First-principles data

low-density a-InGaZnO$_4$ (ρ = 5.24 g/cm³), O atom (bonded to 1 In and 2 Ga; 2.84 Å from the defect) at an O vacancy holding one H (charge -1; as H on metal; the missing O was bonded to 2 Ga and 1 Zn; nearest metals Ga at 1.7 Å, Ga at 1.8 Å, Zn at 3.1 Å, Zn at 3.3 Å and In at 3.4 Å) by LAK on r2SCAN geometries (remark: such values missed their lab check; a learned potential made the glass; metals trap two of the electrons, and in HSE06 such forms are almost never as stable as charge +1) => ¹⁷O quadrupolar coupling constant C_Q 4.11 MHz